Simulation summary

Within r2SCAN+rVV10, Tl2TeI2Br4 in I4/m, tetragonal is found to have an electron density of states mass of 1.9 m_e, an effective density of conduction states at 300 K of 6.7e+19 per cm³, a distance to the next conduction band of 0.74 eV, a hole mass of 1.9 m_e, a hole density of states mass of 2.4 m_e and an effective density of valence states at 300 K of 9.6e+19 per cm³.
Within r2SCAN, KScGe2O6 in C2/c is found to have a quadrupole coupling size (Sc) of 9.91 MHz, a highest NQR line (Sc) of 2.03 MHz, a field gradient Vzz (Ge) of -8.25 ×10²¹ V/m², a field gradient's asymmetry (Ge) of 0.28, a quadrupole coupling size (Ge) of 39.1 MHz and a highest NQR line (Ge) of 6.48 MHz.
Within r2SCAN, Y2InAl2 in P4/mbm, tetragonal is found to have a reflectance (450 nm) of 49 %, a reflectance (550 nm) of 53 %, a reflectance (633 nm) of 53 % and a reflectance (650 nm) of 53 %.
CoCrO3 in R-3, rhombohedral was studied in r2SCAN+U, where its gap slope with pressure equals 0.9 meV/GPa, its calculated gap slope with log volume equals -0.22 eV, its calculated least direct gap slope with log volume equals 0.26 eV, its log moment slope with log volume equals 1.65 and its hydrostatic bulk modulus equals 233 GPa.
BaCu2P2Se6 in P-1, triclinic was studied in r2SCAN+rVV10, where its shear modulus equals 12.2 GPa, its Young's modulus equals 32.1 GPa, its Poisson ratio equals 0.31, its density equals 4.69 g/cm³, its hydrostatic bulk modulus equals 25.5 GPa and its universal anisotropy index equals 5.8.
Within r2SCAN, Nb2Rh2Pd in C2/m is found to have an interband ε2 (0.5 eV) of 101, an interband ε2 (0.75 eV) of 81, an interband ε2 (1 eV) of 54, an interband ε2 (1.25 eV) of 45, an interband ε2 (1.5 eV) of 37 and an interband ε2 (2 eV) of 32.
Mg2Al2Te2S3 in P-3m1 was studied in r2SCAN+rVV10, where its shear modulus equals 21.5 GPa, its Young's modulus equals 54.0 GPa, its Poisson ratio equals 0.25, its density equals 3.49 g/cm³, its hydrostatic bulk modulus equals 34.1 GPa and its universal anisotropy index equals 1.3.
CaAg2Ga2 in I4/mmm, tetragonal was studied in r2SCAN, where its mean Bader charge (Ca) equals 1.44 e, its mean Bader charge (Ag) equals -0.52 e and its mean Bader charge (Ga) equals -0.20 e.
LuCo3B2 in P6/mmm was studied in r2SCAN, where its interband ε2 (0.5 eV) equals 45, its interband ε2 (0.75 eV) equals 41, its interband ε2 (1 eV) equals 35, its interband ε2 (1.25 eV) equals 27, its interband ε2 (1.5 eV) equals 28 and its interband ε2 (2 eV) equals 19.
Within r2SCAN, Mg2Cu3 in Cmce, orthorhombic is found to have a reflectance (450 nm) of 64 %, a reflectance (550 nm) of 79 %, a reflectance (633 nm) of 85 % and a reflectance (650 nm) of 85 %.
Within r2SCAN, LaPd4GaAl2 in R-3m, rhombohedral is found to have a field gradient Vzz (La) of -7.34 ×10²¹ V/m², a field gradient's asymmetry (La) of 0.00, a quadrupole coupling size (La) of 36.6 MHz, a highest NQR line (La) of 7.83 MHz, a field gradient Vzz (Ga) of 1.04 ×10²¹ V/m² and a field gradient's asymmetry (Ga) of 0.00.
Within r2SCAN+rVV10, CdBi2 in Pnnm, orthorhombic is found to have a wavelength (dip in reflectance) of 420 nm and a reflectance (dip in reflectance) of 56 %.